We ran PET-OMAD-S (machine-learned potential) on Hf4ZrTiN2 (hafnium zirconium titanium nitride) (Cmmm, No. 65) (1 + 1 superlattice) and found that its K_0 is 132 GPa.

When the Tl-In-Sn-Bi compound TlInSn2Bi2 (Pm, No. 6) (2 + 2 superlattice) is calculated with PBEsol, the density of states within about 0.4 eV of the Fermi energy is 0.520 states/eV per atom.

When C54 TiSi2 (Fddd, No. 70) is calculated with HSE06, the density of states within about 0.4 eV of the Fermi energy is 0.275 states/eV per atom.

We ran MACE-MPA-0 (machine-learned potential) on the Pt-Au-Ag compound PtAuAg2 (P-3m1, No. 164) (3 + 3 superlattice) and found that its K_0 is 132 GPa.